First-principles data

Na₆AsPS₈ (Pm, no. 6) was studied in rVV10 (remark: doubtful: it includes the strain energy of another functional's geometry), where its excess enthalpy over a mechanical mixture of Pmn21 Na₃AsS₄ and Pmn21 Na₃PS₄ equals 0.291 meV atom⁻¹.